First-principles data

When Li14Cu2O9 (P-3) is calculated with PET-OMat-S (machine-learned potential), the bulk modulus is 83 GPa.
We ran PBEsol on the (001) surface of TaVSi (Pnma) (3.9 Å film) and found that its surface energy γ is 3.04 J/m2.
When CoPd3 (11-20) (#166) (5.4 Å thick) is calculated with r2SCAN, the work function is 4.77 eV.
We ran PBEsol on a neutral vacancy on the P sublattice in KNa2PO3S (#8) (32-atom simulation cell) and found that its net spin magnetic moment per cell is 1 Bohr magnetons and its max. atomic spin moment ms is 0.027 Bohr magnetons.
We ran HSE06 on S substituting for O (next to 2 Cd and 2 Zn) in CdZn4O5 (Imm2) (1 in 15) and found that its lattice constant a is 3.315 angstrom, its b lattice parameter is 16.98 angstrom, its cell parameter along the c axis is 4.645 angstrom, its average bond length at the dopant site (4 nearest neighbors) is 2.366 angstrom and its ΔV_atom/V_atom is 3.056 %.
When a neutral La vacancy in LaAu4Sb (F-43m) (24-atom cell) is calculated with HSE06, the DOS near EF (about ±0.4 eV) is 0.295 states/eV per atom.
When Te at the Se position in Pd3Tl2Se2 (#166) (sublattice concentration 1/8) is calculated with HSE06, the substitution energy E_sub is 0.19 eV.
We ran r2SCAN on Ti at the W position (site 1 of 2) in W4MoC5 (#187) (sublattice concentration 1/16) and found that its substitution energy E_sub is 0.09 eV.
When VCo3Si5 (I-4m2) is calculated with v2-sregTM, the DOS near EF (about ±0.4 eV) is 0.368 states/eV per atom.
When a neutral vacancy on the Hg sublattice (site 2 of 2) in Hg3Zn5Te8 (#8) (32-atom simulation cell) is calculated with HSE06, the calculated largest eigenvalue gap in the neighborhood of the Fermi level is 1.108 eV and the calculated energy gap between occupied and unoccupied states is 0.000 eV.
We ran MS-B86bl on Te at the S position (site 1 of 2) in InPS2Se2 (#1) (sublattice concentration 1/12) and found that its calculated largest eigenvalue gap in the neighborhood of the Fermi level is 2.214 eV and its calculated energy gap between occupied and unoccupied states is 2.214 eV.
When Sc2GeSb2Te7 (#164) is calculated with r²SCAN0, the calculated largest eigenvalue gap in the neighborhood of the Fermi level is 1.321 eV and the calculated energy gap between occupied and unoccupied states is 1.321 eV.